Calculated properties

* the reaction Co(acac)2* → Co(CH3C(O)CHC(CH2)O)(acac)* + H* on Si-terminated CoSi2(111) precovered with 5.4 Cl per nm², 1.49 nm² cell, acac: acetylacetonate: r2SCAN+rVV10//rev-vdW-DF2 (remark: the same calculation in rev-vdW-DF2 missed its lab check on clean surfaces' barriers; may be bound too weakly, as this method favours another spin; it binds differently on the clean surface) ETS(covered) − ETS(clean), both relative to the gas phase 0.16 eV
* reaction Rh(C2H4)2(acac)* → Rh(C2H4)2* + acac* on Rh(111) precovered with 5.7 NH per nm², 1.57 nm² cell, acac: acetylacetonate: RPBE//rev-vdW-DF2 (remark: the barrier may be far too high, as the path may not begin at the reactant's lowest pose; it binds differently on the clean surface) ETS(covered) − ETS(clean), both relative to the gas phase 2.21 eV
* reaction CCHCHCHC* → CHCHCHC* + C* on Ru/Si-terminated CsCl-type RuSi(110) precovered with 14.4 Si per nm², periodic surface cell of 0.97 square nanometres: optB88-vdW//rev-vdW-DF2 (remark: the same calculation in rev-vdW-DF2 missed its lab check on clean surfaces' barriers; the barrier may be too high, as the path starts above the reactants' lowest state; the surface itself rearranges; the layer rearranges into a higher form than its reference, and a lower one may exist) ETS(covered) − ETS(clean), both relative to the gas phase -1.16 eV
* the reaction Ir(C2H4)2(acac)* → Ir(C2H4)(acac)* + C2H4* on Ir(111) precovered with 5.6 NH per nm², 1.61 nm² cell, acac: acetylacetonate: optB88-vdW//rev-vdW-DF2 (remark: the same calculation in rev-vdW-DF2 missed its lab check on clean surfaces' barriers; the layer has a lower arrangement that the search missed; the layer rearranges into a higher form than its reference, and a lower one may exist; the search may have missed a lower arrangement of the layer; the clean surface's value is doubtful; it binds differently on the clean surface) ETS(covered) − ETS(clean), both relative to the gas phase 1.59 eV
* the reaction Rh(CH2CHCH2)(CO)2* → Rh(CH2CHCH2)(CO)* + CO* on Si-terminated MnP-type RhSi(011) (axes b < a < c) precovered with 20.2 Rh per nm², 1.58 nm² cell: r2SCAN+rVV10//rev-vdW-DF2 (remark: the same calculation in rev-vdW-DF2 missed its lab check on clean surfaces' barriers; the surface itself rearranges; the clean surface's value is doubtful; it binds differently on the clean surface) ETS(covered) − ETS(clean), both relative to the gas phase -2.44 eV
* H2* dissociation to 2 H* on Al3Sc(111) (Al/Sc termination, 8.6 CH3/nm² precoverage), periodic surface cell of 1.16 square nanometres: RPBE//rev-vdW-DF2 (remark: it binds differently on the clean surface) ETS(covered) − ETS(clean), both relative to the gas phase 0.37 eV
* the reaction TiF4* + H* → TiF3* + HF* on Si-terminated C54-TiSi2(111) precovered with 17.6 H per nm², 1.36 nm² cell: r2SCAN+rVV10//rev-vdW-DF2 (remark: the same calculation in rev-vdW-DF2 missed its lab check on clean surfaces' barriers; the layer has a lower arrangement that the search missed; the barrier may be too high, as the path starts above the reactants' lowest state; the surface itself rearranges; the layer rearranges into a higher form than its reference, and a lower one may exist; the search may have missed a lower arrangement of the layer; may include a further rebuilding of the surface; a lower path, on which other bonds change too, may exist; the clean surface's value is doubtful; the barrier may be too low, as DFT didn't follow the whole path; it binds differently on the clean surface) ETS(covered) − ETS(clean), both relative to the gas phase 1.42 eV
* HCHO(ads) → HCO(ads) + H(ads) on Mo(110) at a C6H6 precoverage of 1.7 nm⁻², periodic surface cell of 1.75 square nanometres: RPBE//rev-vdW-DF2 (remark: the clean surface's cell may differ in width) ETS(covered) − ETS(clean), both relative to the gas phase 0.12 eV